Simulation summary

1. ordered Mg0.5Hg0.5S [I-42d, #122]: PBEsol ΔEf -0.81 eV atom⁻¹
2. TiZn3Ga3 [R-3m]: r2SCAN ΔEf -0.22 eV atom⁻¹